{"compound": "NaZnSeH", "space_group": "R-3m", "system": "Au substituting for Zn, 1 in 8", "method": "r2SCAN+D3(BJ)-ATM", "calculated widest DOS gap near the Fermi level EF [eV]": 2.166, "calculated gap between the highest occupied and lowest unoccupied levels [eV]": 0.000}
{"compound": "Rb2PdO2", "space_group": "Cmc2_1", "method": "DD-RSH-CAM", "calculated widest DOS gap near the Fermi level EF [eV]": 4.969, "calculated gap between the highest occupied and lowest unoccupied levels [eV]": 4.969}
{"compound": "Al4NP3", "space_group": "Cm", "system": "Sn_Al defect (site 3 of 4), 1 out of 16", "method": "DFT-r2SCAN", "calculated widest DOS gap near the Fermi level EF [eV]": 0.817, "calculated gap between the highest occupied and lowest unoccupied levels [eV]": 0.000}
{"compound": "CaMnF5", "space_group": "C2/c", "system": "Cd_Ca defect, 1 out of 4", "method": "DFT-HSE06", "remark": "not the ground state; doubtful", "calculated widest DOS gap near the Fermi level EF [eV]": 2.850}
{"compound": "InGa5P6", "space_group": "Pmm2", "system": "Cd_Ga defect (site 3 of 3), 1 out of 10", "method": "DFT (LDA)", "calculated widest DOS gap near the Fermi level EF [eV]": 0.803, "calculated gap between the highest occupied and lowest unoccupied levels [eV]": 0.000}
{"compound": "SnGeO2", "space_group": "P4/nmm", "system": "In_Sn defect, 1 out of 8", "method": "DFT (LDA)", "calculated widest DOS gap near the Fermi level EF [eV]": 0.518, "calculated gap between the highest occupied and lowest unoccupied levels [eV]": 0.000}
{"compound": "FrK2F3", "space_group": "P-3m1", "method": "DFT-HSE06", "calculated widest DOS gap near the Fermi level EF [eV]": 7.076, "calculated gap between the highest occupied and lowest unoccupied levels [eV]": 7.076}
{"compound": "CuGa4AlTe8", "space_group": "P-42m", "system": "In substituting for Ga, 1 in 8", "method": "HSE12", "calculated widest DOS gap near the Fermi level EF [eV]": 1.232, "calculated gap between the highest occupied and lowest unoccupied levels [eV]": 1.232}